First-principles data

formula & space group & system & method & electron band mass [m_0] & measured \\
\hline
brookite TiO2 & Pbca & -0.75% biaxial strain in the (001) plane & r2SCAN & 1.29 & unstrained TiO2 (anatase, I41/amd): electron mass = 1 m_e (single crystal) \\